Computed values

r²SCAN predicts that SnCa2Te3 (P-3m1, No. 164) (remark: doubtful) has a me* of 0.26 m_e. r²SCAN predicts that Bi3CuAuCo (P-3m1, No. 164) has a cell volume per atom of 21.8 Å^3/atom. PET-MAD-S 1.6 (machine-learned potential) predicts that HfTi3Si4 (Pmmm) (-1% uniaxial strain along [100]) has a cell volume per atom of 15.2 Å^3/atom. PET-OMAD-S (machine-learned potential) predicts that AlIn4Ca5 (P4/mmm, No. 123) has a Voigt–Reuss–Hill shear modulus of 18.55 GPa, an E_Hill of 47.84 GPa, a C11 of 46.19 GPa, a C12 of 32.77 GPa, a C13 of 34.70 GPa and a C33 of 44.36 GPa. PET-MAD-S 1.6 (machine-learned potential) predicts that Ni3CuBa2P8 (P-4m2, No. 115) has a cell volume per atom of 17.8 Å^3/atom. GGA-PBEsol gives Zn2Cu2F7 (C2/m, No. 12) a ⟨d⟩ from the Cu site to its 6 NNs of 2.154 Å. GGA-PBEsol predicts that Ga2BaGeO6 (R3, No. 146) (R3-ordered, unlike-pair fraction 33%) has a formation energy from the elements of -2.09 eV per atom. MACE-MPA-0 (machine-learned potential) gives Zr2WMo (P4mm) a Voigt–Reuss–Hill shear modulus of 47.39 GPa, an E_Hill of 128.8 GPa, a C11 of 296.0 GPa, a C12 of 104.8 GPa, a C13 of 126.0 GPa and a C33 of 149.4 GPa. optB88-vdW predicts that Al2W3Nb2Ta (C2, No. 5) has an electronic density of states near the Fermi level (within about 0.2 eV) of 1.017 states/eV per atom. rev-vdW-DF2 predicts that CaS2C2O6F6 (R-3, No. 148) (+2.4% equibiaxial strain in (0001), other strain components zero) (remark: doubtful) has a harmonic mean of the directional hole effective masses of 6.186 m_e. GGA-PBEsol predicts that TiMnFe4 (F-43m) (+2.25% shear strain between [001] and [110]) has a calculated bandgap of 0.00 eV. PBEsol+SOC gives IrNiCsCl6 (P312, No. 149) a calculated bandgap of 0.85 eV. HSE gives PdS2O5 (C2/c, No. 15) (+2.4% equibiaxial strain in (010), other strain components zero) a calculated bandgap of 2.50 eV. HSE predicts that Na2BaGeSSe3 (Cmm2, No. 35) has a formation energy from the elements of -1.26 eV per atom. r2SCAN+rVV10 gives SnWS4 (Cm, No. 8) an electronic density of states near the Fermi level (within about 0.2 eV) of 0.255 states/eV per atom. GGA-PBEsol predicts that Ga4SSe5 (C2/m) has a cell volume per atom of 20.9 Å^3/atom. HSE predicts that KBa2BiO5 (Immm) (-0.5% biaxial strain in the (010) plane) has a me* of 0.67 m_e. PBEsol+SOC predicts that ScTi2N (R-3m, No. 166) (in the Ti2GaN lattice) has a calculated bandgap of 0.00 eV. r2SCAN+D3(BJ) predicts that As2Sb2Se3Te3 (P2/m, No. 10) (remark: doubtful: the gap is so narrow that the bands may be inverted) has a me* of 0.18 m_e. r2SCAN+rVV10 gives Ti2Sn3SSe9 (P3m1, No. 156) a theoretical density of 5.405 g cm⁻³, an average nearest-neighbor distance of 2.634 Å, a lattice parameter along the a axis of 3.715 Å, a c of 30.71 Å and a ⟨d⟩ from the Ti site to its 6 NNs of 2.591 Å. r²SCAN predicts that NiScO3 (R-3c, No. 167) has a formation energy from the elements of -2.36 eV per atom. vdW-DF3-opt2 predicts that TiHfPb2O6 (P4/mmm, No. 123) (P4/mmm-ordered, unlike-pair fraction 33%) (remark: doubtful: it includes the strain energy of another functional's geometry) has an E − E(Fm-3m ordering) of 14.18 meV atom⁻¹. PET-OMat-S (machine-learned potential) predicts that copper(I) tetracyanoborate (CuBC4N4) (P-43m, No. 215) (biaxial ε∥ = +2%, (110) plane) has a cell volume per atom of 16.2 Å^3/atom. GGA-PBEsol gives D022 NbAl3 (I4/mmm) (+1.5% shear strain between [100] and [001]) an electronic density of states near the Fermi level (within about 0.2 eV) of 0.163 states/eV per atom, an average Fermi velocity of 2.912 10⁵ m/s, an E_strain of 1.211 meV atom⁻¹ and a shear stress σs of 1.651 GPa.